Computed values

copper(II) telluride (space group P3̄m1) by r2SCAN+rVV10 -> density of states at the Fermi energy 0.52 per eV per atom